Simulation summary

r2SCAN+rVV10 gives the reaction Zr-O + H2 → Zr-H + H-O of one molecule with one Zr-O bond in ZrO2 (amorphous) (at one 2.13 Å bond picked as typical, with the attacked Zr bonded to 6 O, and the leaving O to 3 Zr at angles of 110° and 143° to the bond, in the product) (remark: a learned potential made the glass; other bonds change too; the attacked bond doesn't fully break) a Bader charge of the attacked Zr of 2.58 e, a Bader charge of the leaving O of -1.33 e, a Bader charge of the molecule's attacking H of -0.49 e and a Bader charge of the transferred H of 0.65 e.
r2SCAN+rVV10 gives the reaction Zr-O + H2O → Zr-OH + H-O of one molecule with one Zr-O bond in amorphous ZrSiO4 (at one 1.99 Å bond picked as typical, with the attacked Zr bonded to 8 O, and the leaving O to 1 Si and 1 Zr at an angle of 160° to the bond, in the product) (remark: a learned potential made the glass; other bonds change too; the attacked bond doesn't fully break) a Bader charge of the attacked Zr of 2.70 e, a Bader charge of the leaving O of -1.50 e, a Bader charge of the molecule's O of -1.33 e and a Bader charge of the transferred H of 0.68 e.
r2SCAN+rVV10 predicts that the reaction Zr-O + H2O → Zr-OH + H-O of one molecule with one Zr-O bond in non-crystalline Zr$_{2}$Al$_{2}$O$_{7}$ (in the product formed at one 2.23 Å bond chosen for its low-lying saddle point, between the attacked Zr (bonded to 7 O) and the leaving O (bonded to 3 Zr, at 87° and 146° to the bond)) (remark: a learned potential made the glass; other bonds change too; the molecule falls apart with no barrier) has a Bader charge of the attacked Zr of 2.62 e, a Bader charge of the leaving O of -1.34 e, a Bader charge of the molecule's O of -1.39 e and a Bader charge of the transferred H of 0.64 e.